Simulation summary

[SevenNet-l3i5 (machine-learned potential)] Cu6AlSn (Pmm2) (remark: without LO-TO splitting): highest zone-center phonon frequency = 279 cm⁻¹
[r2SCAN] Cd2ZnSe3 (Imm2): mean electron effective mass = 0.10 electron masses
[GW (G₀W₀@PBEsol)] H2HfTeO6 (R-3): calculated band gap = 4.3 eV
[PBE] CuAu-type InGaP2, -1.5% biaxial strain in the (001) plane (remark: doubtful): static dielectric constant = 14
[PW91] germanium monoselenide, two-dimensional structure, -1% biaxial strain in its plane: electron affinity = 3.4 eV
[PBEsol] PdCuIr4 (P4/mmm) (remark: doubtful: it includes the strain energy of another functional's geometry): formation energy = 0.9 eV per atom
[PBE+D3(BJ)] ReSSe (P63mc): density of states within about 0.2 eV of the Fermi level = 0.719 states/eV per atom, shear modulus (Hill average) = 33.42 GPa, Young's modulus (Hill average) = 83.48 GPa, elastic constant C11 = 141.9 GPa, elastic constant C12 = 9.88 GPa, elastic constant C13 = 36.91 GPa
[PET-MAD-S 1.6 (machine-learned potential)] MoW (Cmmm), on the lattice of TiW (remark: without LO-TO splitting): highest zone-center phonon frequency = 219 cm⁻¹
[AM05] CsLaTi2Se6 (P-6m2), on the lattice of CsLaZr2Se6: density of states within about 0.2 eV of the Fermi level = 0.329 states/eV per atom
[PBE] YSc3InN5 (Cm), -1.5% biaxial strain in the (010) plane: hole mass (harmonic mean over directions) = 0.567 m_e
[PET-OMat-S (machine-learned potential)] CoPt3Ni4Si8 (Pm): volume = 13 Å³ per atom
[rSCAN] YHg (Pm-3m), -1% biaxial strain in the (001) plane: density of states within about 0.2 eV of the Fermi level = 0.808 states/eV per atom, mean Fermi velocity = 4.499 10⁵ m/s, energy relative to the unstrained cell = 1.483 meV/atom, mean in-plane stress, positive in tension = -0.847 GPa
[PBE] TiTaGeSi3 (C2), on the lattice of TiVGeSi3: calculated band gap = 0.0 eV
[r2SCAN] rock-salt zirconium mononitride: bulk modulus = 265 GPa [measured: bulk modulus 248 GPa]
[PBE] HfZrN2 (P4/mmm), at 3 GPa: density of states within about 0.2 eV of the Fermi level = 0.305 states/eV per atom, mean Fermi velocity = 10.18 10⁵ m/s
[PBE] GaAlP2 (P-4m2), on the lattice of GaAlAs2: lowest optical phonon at the zone centre (negative if imaginary) = 132.3 cm⁻¹